DFT results

PBEsol run on C2W3 [#63] (remark: without LO-TO splitting) finished: highest optical phonon frequency at Γ = 749 1/cm
PET-OMat-S (machine-learned potential) run on IrNi2PtSc2 [#15] finished: shear sound speed (polycrystalline) = 2.642 km/s, Debye temperature from elastic constants = 353.2 K
r²SCAN+SOC run on Pd4Tl3 [#148] finished: V/N = 18.7 A^3/atom
SevenNet-0 (machine-learned potential) run on Ba2Ag2ZrSe4S [Cm] (remark: without LO-TO splitting) finished: highest optical phonon frequency at Γ = 228 1/cm